Formula  Space group  Method  Result
tetragonal CaAu6Zn  P4/mmm, #123  r2SCAN  average Bader volume per Ca atom 13.8 Å³; average Bader volume per Au atom 22.6 Å³; average Bader volume per Zn atom 11.6 Å³
tetragonal Y2HfPt3Si4  P-4m2, #115  r2SCAN  bare intraband plasma frequency ħω_p 3.37 eV; minimum principal-axis bare plasma energy ħω_p,min 1.44 eV; lowest plasmon excitation energy 17.73 eV; solar energy absorption of an opaque layer 47 %; luminous transmittance of a 10 nm thick film 26 %; energy width ΔE of the hyperbolic window 0.00 eV